DFT results

HSE06 hybrid DFT predicts that Cu2GaMnSe4 (Fmm2) has a calculated E_gap of 0.0 eV.
OFR2 gives AuAgPd2In2 (P3m1) (remark: doubtful: it includes the strain energy of another functional's geometry) a ΔHf of -0.3 eV/atom.